{"compound": "atomic Br adsorbed on Al-terminated Al3Ta(110) precovered with 17.9 Ta per nm²", "system": "1.4 nm² cell", "method": "rev-vdW-DF2", "net charge of the adsorbed species by Bader analysis [e]": -0.65, "adsorption-induced work function change [eV]": 0.00, "highest harmonic vibrational frequency of the adsorbate [1/cm]": 147}
{"compound": "incoming C atom adsorbed on Ir(211) with 9.1 CO per nm² already on the surface", "system": "A = 1.09 nm²", "method": "rev-vdW-DF2", "net charge of the adsorbed species by Bader analysis [e]": -0.60, "adsorption-induced work function change [eV]": -0.06, "highest harmonic vibrational frequency of the adsorbate [1/cm]": 652}